| compound | symmetry | functional | remark | result |
|---|---|---|---|---|
| tetragonal GaBF4 | I-42m | DD-RSH-CAM | - | calculated minimum direct band gap 8.701 eV |
| hexagonal Nb4TaTiN6 | P-6m2 | r2SCAN+SOC | - | DOS near E_F (about ±0.4 eV) 0.269 states/eV per atom |
| HgSn | Pm-3m | HSE03 | - | DOS near E_F (about ±0.2 eV) 0.388 states/eV per atom; mean magnitude of the group velocity on the Fermi surface 14.31 10⁵ m/s |
| CsNaCdTe2 | I-4m2 | r2SCANh | - | calculated minimum direct band gap 2.136 eV |
| orthorhombic AgNa2RbSO | Pmn21 | SevenNet-l3i5 (machine-learned potential) | - | polycrystalline shear modulus in the Voigt-Reuss-Hill approximation 10.78 GPa; Young's modulus (Voigt–Reuss–Hill average) 28.16 GPa; frequency of the highest optical mode at Γ in the computed cell 555.5 cm⁻¹; Poisson's ratio (Hill) 0.306; longitudinal sound speed in the polycrystalline material 3.496 km s⁻¹; aggregate shear-wave velocity V_S 1.849 km s⁻¹ |
| orthorhombic ordered Mg0.25Cd0.75S0.5Te0.5 | Fmm2 | PBEsol | doubtful | static dielectric constant 10.2 |
| trigonal Al7Ag2 | P-31m | optB88-vdW | doubtful | DOS near E_F (about ±0.2 eV) 0.305 states/eV per atom |
| rhombohedral GaAuMgSr | R3m | r2SCAN | - | mass density 6.135 g/cm3; average nearest-neighbor distance 2.826 Å; lattice parameter a 4.521 Å; c-axis lattice parameter 17.37 Å; average nearest-neighbor distance at the 6-coordinate Au site 2.692 Å |